Calculated properties

We ran r²SCAN on a NaCl-type erbium bismuthide(100) slab and found that its surface energy is 0.56 J/m2.
We ran r²SCAN on a CaCo2Si3(103) slab [I4/mmm] (non-spin-polarized) and found that its surface energy is 1.58 J/m2.
When a MoAl4(021) slab [Cm] is calculated with r²SCAN, the surface energy is 1.54 J/m2.
We ran r²SCAN on the (10-10) surface of Zr6FeTe2 [P-62m] and found that its surface energy is 1.15 J/m2.
When an YNi2Ga(10-12) slab [P63/mmc] (non-spin-polarized) is calculated with r2SCAN+rVV10, the surface energy is 1.79 J/m2.
When a Li4Pr3Ge4(015) slab [Immm] is calculated with r²SCAN (remark: perhaps lowered by a distortion), the surface energy is 1.06 J/m2.
When a CaZnGe(10-13) slab [P63/mmc] is calculated with r²SCAN, the surface energy is 1.00 J/m2.
When the (110) surface of CaGdMg2 [P4/mmm] is calculated with r2SCAN+rVV10, the surface energy is 0.85 J/m2.